Calculated properties

Ge(100)-(2×1), with one H on each dimer atom, etch step (*Ge)2(*GeH)GeF + HCl(g) → (*Ge)2GeClF + *GeH2 (HCl breaking the Ge-Ge dimer bond), 1.28 nm² cell / r2SCAN+rVV10 / dipole change Δμ per cell along the outward surface normal (TS minus starting surface): 0.05 e Å / transition-state Hirshfeld charge of the reacting chlorine atom: -0.04 e / transition-state Hirshfeld charge of the reacting hydrogen atom: 0.03 e / shift in the cell's outward dipole moment in the adsorbed-product state, referenced to the surface before the step: 0.00 e Å
α-quartz SiO2(10-10) with 7.6 vicinal silanols per nm², etch step (*O)3Si(OH) + HF(g) → (*O)3SiF + H2O(g) (HF replacing OH, with a neighbouring group of the surface as the proton's relay), supercell cross-section 1.31 nm² / r2SCAN+rVV10 / change in outward dipole moment per cell after the reaction step and removal of any gaseous product, relative to the surface before the step: 0.06 e Å
Si0.5Ge0.5(100)-(2×1), with one H on each dimer atom, etch step (*GeH)(*Si)2SiF + HF(g) → (*GeH)(*Si)SiF2 + *SiH (HF breaking the Si-Si back bond), at the Si that starts bonded to F at 1.62, Si at 2.35, Si at 2.36 and Ge at 2.46 Å, whose 2.36 Å bond breaks, 1.22 nm² cell / r2SCAN+rVV10 (remark: one random arrangement of the alloy) / dipole change Δμ per cell along the outward surface normal (TS minus starting surface): -0.09 e Å / transition-state Hirshfeld charge of the reacting fluorine atom: -0.14 e / transition-state Hirshfeld charge of the reacting hydrogen atom: 0.04 e / shift in the cell's outward dipole moment in the adsorbed-product state, referenced to the surface before the step: -0.09 e Å
Si(100)-(2×1), with one F on each dimer atom, etch step (*Si)2(*SiF)SiF + HF(g) → (*Si)2SiF2 + *SiHF (HF breaking the Si-Si dimer bond; biaxially strained by -2%), 1.14 nm² cell / r2SCAN+rVV10 / dipole change Δμ per cell along the outward surface normal (TS minus starting surface): 0.17 e Å / transition-state Hirshfeld charge of the reacting fluorine atom: -0.05 e / transition-state Hirshfeld charge of the reacting hydrogen atom: 0.12 e / shift in the cell's outward dipole moment in the adsorbed-product state, referenced to the surface before the step: 0.09 e Å
H-covered AlN(0001)-2×2 with N adatoms, reaction H* + H* → H2(g) (recombinative desorption) at an adatom and the nearest rest atom (N-H and Al-H), slab area 1.00 nm² per cell / r2SCAN+rVV10 / outward dipole change Δμ per cell (TS − initial surface): -0.22 e Å / change in outward dipole moment per cell from the pre-reaction to the post-reaction surface (any gaseous product removed): -0.31 e Å
H/4H-SiC(0001) at a coverage of one H on every surface Si site, etch step (*C)3SiF + HF(g) → (*C)2SiF2 + *CH (HF breaking the Si-C back bond), supercell cross-section 0.98 nm² / r2SCAN+rVV10 (remark: on the hexagonally stacked one of this polytype's two terraces) / shift in the cell's outward dipole moment in the adsorbed-product state, referenced to the surface before the step: -0.03 e Å
(0001)-oriented β-Si₃N₄ covered by NH₂ and NH species at respective areal densities of 6.0 and 6.0 per nm², etch step (*N)2(*NH)Si(OH) + H2O(g) → (*N)2Si(OH)2···*NH2 (H2O adding across the Si-N back bond (to *NH), with a neighbouring group of the surface as the proton's relay), supercell cross-section 1.50 nm² / r2SCAN+rVV10 / shift in the cell's outward dipole moment in the adsorbed-product state, referenced to the surface before the step: 0.05 e Å
fluorinated α-Al2O3(1-102), with 8.2 terminal F and 8.2 bridging F per nm², etch step *AlF3 + HF(g) → *AlF3-F + H (on 1 O) (HF splitting its H-F bond), supercell cross-section 1.22 nm² / r2SCAN+rVV10 (remark: the saddle covers only a later part of the step; the surface is metastable, as it has a lower form) / dipole change Δμ per cell along the outward surface normal (TS minus starting surface): 0.52 e Å
fluorinated β-Ga2O3(010), with 2.9 terminal F and 8.7 bridging F per nm², etch step *GaF3 + HF(g) → *GaF3-F + H (on 1 O) (HF splitting its H-F bond), supercell cross-section 1.37 nm² / r2SCAN+rVV10 (remark: the surface is metastable, as it has a lower form) / shift in the cell's outward dipole moment in the adsorbed-product state, referenced to the surface before the step: -0.38 e Å